DFT results

Formula & Space group & System & Method & Remark & Result \\
\hline
Y4SnTe4 & No. 12 & cadmium replacing yttrium (next to 1 Sn and 5 Te), doped with 8.33% cadmium & DFT-r2SCAN & - & density of states within about 0.4 eV of the Fermi level 0.183 states/eV per atom \\
Ba2Pd6GaAl & No. 148 & - & PET-OMat-S (machine-learned potential) & - & elastic constant C44 11.73 GPa; Poisson's ratio (Hill average) 0.349; longitudinal speed of sound in a polycrystal 3.247 km/s; transverse speed of sound in a polycrystal 1.564 km/s; elastic Debye temperature 186.4 K \\
CuHf2Bi3 & P-4m2 & - & DFT (LDA) & - & density of states within about 0.4 eV of the Fermi level 0.588 states/eV per atom \\
Fe12B5Si & Immm & neutral Si-on-Fe antisite (14-fold site), 36-atom cell & DFT-HSE06 & doubtful: the cells may differ in a second way, such as a distortion that only some of them made, so their differences needn't come from the stated change & density of states within about 0.4 eV of the Fermi level 0.285 states/eV per atom; spin polarisation near the Fermi level -26.47 %; net spin moment of the cell 60.17 μB; largest spin moment on one atom 2.987 μB \\
Sr2AgAl & P21/m & (010) surface, 11.6 Å film & HSE12s & - & computed band gap 0.00 eV \\
MnRu3In4Sn4 & No. 75 & - & DFT-PBEsol & - & volume 19.7 Å³/atom \\
Nb2Mo (001) surface & No. 139 & film thickness 4.9 Å & DFT (LDA) & doubtful: it includes the strain energy of another functional's geometry & surface energy 2.78 J/m2 \\
Ga4Ta3NbO16 & C2 & - & DFT-PBEsol & - & volume 10.6 Å³/atom \\